Simulation summary

1T-NiTe2 in P-3m1 by r2SCAN+rVV10 → lowest zone-centre optic mode frequency (negative when imaginary) 80.60 cm⁻¹
tantalum niobium oxide TaNbO4 in No. 65 by CHGNet 0.3.0 (machine-learned potential) → lowest zone-centre optic mode frequency (negative when imaginary) 43.71 cm⁻¹
tantalum niobium tungsten carbide TaNbWC3 in No. 107 by PET-OMat-S (machine-learned potential) → lowest zone-centre optic mode frequency (negative when imaginary) 93.33 cm⁻¹
MgSnO3 in R-3, on the lattice of MgTiO3 by MACE-MPA-0 (machine-learned potential) → lowest zone-centre optic mode frequency (negative when imaginary) 153.7 cm⁻¹